Simulation summary

Formula & Case & Functional & Remark & Vacancy-mediated migration barrier into an adjacent Hf vacancy [eV] \\
\hline
Sb on Hf's site in amorphous Hf41Si11N48 & mean over sites & RPBE on r²SCAN geometries & not checked against measurements; a learned potential made the glass; sites were chosen for an easy hop of the host's atom & 0.92 \\
substitutional vanadium on an hafnium site in a-Hf41Si11N48 & mean of the per-site values & RPBE on r²SCAN geometries & not checked against measurements; a learned potential made the glass; sites were chosen for an easy hop of the host's atom & 0.93 \\